DFT results

According to DFT-PBE, a C54 TiSi₂(100) slab (Fddd, orthorhombic) (5.9-Å-thick slab) has a density of states within about 0.2 eV of the Fermi level of 0.679 states/eV per atom. At the MACE-MPA-0 (machine-learned potential) level, a neutral Y monovacancy (V_Y) in YB₆ (Pm3̄m, cubic) (Y-rich limit, 28-atom supercell) shows a formation energy of 3.5 eV. At the HSE06@PBE level, InGa₂Al₃P₆ (Cm, monoclinic) shows a theoretical widest gap near the Fermi level of 2.179 eV and a theoretical gap between filled and empty levels of 2.179 eV. At the DFT-PBEsol level, an AlSc₂N₃(001) slab (I4/mmm, tetragonal) (13.1-Å-thick slab) (remark: doubtful: the gap is so narrow that the bands may be crossed or inverted) shows a theoretical band gap of 0.1 eV. According to DFT (LDA), an isolated sheet of ZrCl (R3̄m, rhombohedral) (2-layer) has a cleavage energy of 0.2 J/m2. According to PBE0@PBE, a CaCdF₄(101) slab (P4/mmm, tetragonal) (6.4-Å-thick slab) has an electron affinity of 3.0 eV. According to RPBE, CsYCdTe₂Se (Cmcm, orthorhombic) has a theoretical band gap of 1.7 eV. At the DFT-PBE level, a CsVAs₂Te₇(100) slab (C2, monoclinic) (5.3-Å-thick slab) shows a theoretical smallest direct gap of 0.396 eV. At the DFT-PBE level, CoAuC2Se2 (Pc) shows a formation energy of 0.8 eV/atom. According to optB88-vdW, a Ti-on-Zr substitution (Ti_Zr) in ZrReSi (P31m, trigonal) (sublattice concentration 1/9) has a density of states within about 0.4 eV of the Fermi level of 0.276 states/eV per atom. At the MACE-MPA-0 (machine-learned potential) level, InSc₃O₆ (R3, rhombohedral) shows a shear modulus (Hill average) of 76.41 GPa, a Young's modulus (Hill average) of 198.4 GPa, an elastic constant C11 of 282.0 GPa, an elastic constant C12 of 132.6 GPa, an elastic constant C13 of 101.9 GPa and an elastic constant C33 of 246.0 GPa. At the DFT-PBEsol level, an ordered Hf₀.₂Zr₀.₈O₂(101) slab (I4/m, tetragonal) (8.5-Å-thick slab) shows an electron affinity of 2.5 eV. According to DFT-PBE, a LaCuOS(100) slab (P4/nmm, tetragonal) (4.0-Å-thick slab) has an electron affinity of 2.9 eV. At the DFT (r2SCAN) level, ordered YIn₀.₅Al₀.₅O₃ (R3, rhombohedral) shows a mean electron effective mass of 0.45 m_e. According to DFT-PBE, TiSiO₄ (Cmmm, orthorhombic) has a theoretical smallest direct gap of 1.067 eV. At the DFT (LDA) level, PtHgSi₂ (P3̄m1, trigonal) shows a lattice constant a of 3.941 Å, a lattice constant c of 5.433 Å, a density of 10.27 g/cm³, a mean distance to the nearest neighbour of 2.521 Å and a mean distance from Hg to its 8 nearest neighbours of 2.852 Å. According to PBE+D3(BJ), an isolated sheet of TiSnS₂Se₂ (Cm, monoclinic) (1 ML) has a cleavage energy of 0.4 J/m2. At the DFT (LDA) level, a neutral Cd vacancy in wurtzite CdS (P63mc) (36-atom cell, Cd-rich) (remark: doubtful: it includes the strain energy of another functional's geometry) shows a formation energy of 4.3 eV. At the DFT (r2SCAN) level, a neutral O vacancy (site 1 of 2) in Ga3AlO6 (R3) (40-atom cell, from the pure elements) shows a formation energy of 5.3 eV. At the DFT (r2SCAN) level, a CoNiAl₂(100) slab (P2₁, monoclinic) (13.7-Å-thick slab) shows a mean distance to the nearest neighbour of 2.372 Å, a distance between the film's outermost nuclei of 12.12 Å and a shortest distance between two atoms of 2.326 Å. According to DFT-PBEsol, Br substituting for S in a sheet of GaS (1 in 18) has a substitution energy of 1.6 eV. At the PET-OMat-S (machine-learned potential) level, FeNi₄ (Immm, orthorhombic) shows a formation energy of 0.0 eV/atom. According to DFT (LDA), ordered AlAs₀.₂₅P₀.₇₅ (P4̄3m, cubic) (remark: doubtful: it includes the strain energy of another functional's geometry) has an energy of mixing from AlAs and AlP in the F-43m structure of 5.039 meV/atom. At the MACE-MPA-0 (machine-learned potential) level, the (001) surface of LaYO3 (C2/m) (17.2 Å film) shows a surface energy of 0.7 J/m2. According to DFT-PBEsol, neutral antisite As on the Ga sublattice (As_Ga) in GaAl₂As₃ (P3m1, trigonal) (24-atom host supercell) has a theoretical gap between filled and empty levels of 0.000 eV. At the DFT-PBEsol level, a neutral N monovacancy (V_N) in ordered Sc₀.₅In₀.₅N (I4₁/amd, tetragonal) (pure-element reservoirs, 32-atom supercell) shows a formation energy of 2.3 eV. At the DFT (LDA) level, an isolated sheet of ordered SnS₀.₅Se₁.₅ (Pm, monoclinic) (2-layer) (remark: doubtful) shows an ionization energy of 6.2 eV. At the DFT-PBEsol level, the (100) surface of Si3C2Ge (I-4m2) (8.2 Å film) shows a surface energy of 1.3 J/m2. At the DFT (r2SCAN) level, an O-on-N substitution (O_N) (site 3 of 5) in Ga₃Al₃N₅P (P3m1, trigonal) (sublattice concentration 1/15) shows a lattice constant a of 3.268 Å, a lattice constant c of 16.07 Å, a mean distance from the doped site to its 4 nearest neighbours of 2.034 Å and a change in volume per atom of 1.208 %. According to SevenNet-0 (machine-learned potential), cubic Laves phase YNi₂ has a formation energy of -0.4 eV/atom. According to DFT (r2SCAN), RbO (Immm, orthorhombic) has a mean electron effective mass of 0.68 m_e. According to PBE0@PBE, neutral antisite W on the Mo sublattice (W_Mo) (site 2 of 3) in ordered W₀.₂₅Mo₀.₇₅S₁.₅Se₀.₅ (P3m1, trigonal) (36-atom host supercell) has a theoretical widest gap near the Fermi level of 1.613 eV and a theoretical gap between filled and empty levels of 1.613 eV.